Simulation summary

r2SCAN on r2SCAN+rVV10 geometries predicts that a t-HfO2 (110) slab in vacuum (P42/nmc, 6 cation layers) (3.6 × 3.6 × 5.2 Å cell setting, each surface with 1 × (2 N in place of 3 O) per 26 Å² cell) (remark: not checked against measurements) has an energy of the crystal that it was cut from relative to the bulk monoclinic (P21/c) phase of 147.5 meV per cation.
r2SCAN+rVV10 gives a substrate-free ZrO2 film with a thickness of 5 cation layers, cut parallel to the (111) plane of the polar Pca21 crystal (polar axis along c, 6 H2O adsorbed on each surface per 46 Å² cell) (remark: not checked against measurements) an energy of the crystal that it was cut from relative to the bulk monoclinic (P21/c) phase of 34.8 meV per cation.
PBEsol on r2SCAN+rVV10 geometries predicts that a free-standing (112) film of 5 cation layers cut from tetragonal (P42/nmc) Hf0.5Zr0.5O2 (indexed on a 3.6 × 3.6 × 5.2 Å cell, Hf and Zr in alternate planes, bare) (remark: not checked against measurements) has an energy of the crystal that it was cut from relative to the bulk monoclinic (P21/c) phase of 106.6 meV per cation.